{"compound": "melt-quenched amorphous InGaZnO4 (quench rate 3 K/ps)", "system": "In atom (bonded to 4 O and 1 H; to 5 O without the defect; 2.13 Å from the defect) at an O vacancy holding two H (charge 0; as two H on metals; the missing O was bonded to 3 In and 1 Zn; nearest metals Zn at 1.9 Å, In at 2.2 Å, In at 2.2 Å, In at 2.3 Å and Ga at 3.1 Å)", "method": "r2SCAN meta-GGA", "remark": "not checked against measurements; a learned potential made the glass; with the core hole its sign may differ", "In 1s binding energy shift without final-state effects, relative to the In average in the defect-free film [eV]": 0.38, "change in the atom's initial-state In 1s binding energy on introducing the defect [eV]": 0.40}